DFT results

compound  space group  case  functional  surface energy [J/m^2]
AgCaS₃Y(100) surface  P2₁/m, monoclinic  21.9 Å film  DFT-PBEsol  0.90